Simulation summary

Experiment gives LiI (Fm-3m) an electron affinity of 1.4 eV. Calculations on a (110)-oriented LiI surface (Fm-3m) (film 8.5 angstroms in thickness) with DFT (PBEsol) yield an electron affinity of 2.13 eV.